Crystal	Symmetry	Functional	G-modulus [GPa]	Young's modulus [GPa]	Poisson's ratio ν	Density ρ [g/cc]	Inverse volume compressibility [GPa]	A^U
trigonal ordered Hf<sub>1.5</sub>Zr<sub>0.5</sub>SnC	No. 156	r²SCAN	91.8	227	0.24	10.5	144	0.09